Calculated properties

A neutral Zn vacancy (site 3 of 3) in MgCd2Zn3Te6 [Cm] (36-atom cell) was studied in DFT (r2SCAN), where its mean outward shift of the defect site's first shell of neighbours equals -0.053 Å and its largest shift of a host atom equals 0.236 Å.
Within PET-MAD-S 1.6+D3(BJ) (machine-learned potential), Fr$_{2}$NaAsBr$_{6}$ [Fm-3m] is found to have an energy of formation of -1.6 eV/atom.